Within r2SCAN on r2SCAN+rVV10 geometries, a surface Zr atom (bonded to 6 O, and to I of the adsorbate; 1.4 Å below the adsorbate-free surface's top heavy atom; one of 4 alike) beside intact adsorbed HfI4 on bare monoclinic ZrO2(-111) (coverage 0.75 per nm²) is found to have a Q_Bader of Zr (ground state) of 2.59 e, a Bader atomic charge q(Zr) in the core-hole final state, hole charge counted of 2.59 e and a range (max − min) of Zr 3d5/2 shifts over like atoms in the initial-state approximation of 0.28 eV.